compound, case, functional, remark, σ_surf along the 7.17 Å cell vector (tension-positive convention) [N/m], diagonal component of the surface stress tensor perpendicular to the 7.17 Å lattice vector (tension taken as positive) [N/m], "absolute off-diagonal component of the surface stress tensor, with one axis along the 7.17 Å cell edge [N/m]"
unsupported (111) nanosheet comprising 6 cationic layers of orthorhombic Pca21-ZrO2, "bulk polarization along c, 1×2 supercell, OH⁻ on the positive termination and H⁺ on the negative one, each at a coverage of 2 per 92 Å² cell", r²SCAN+rVV10, not checked against measurements, 4.54, 3.16, 0.35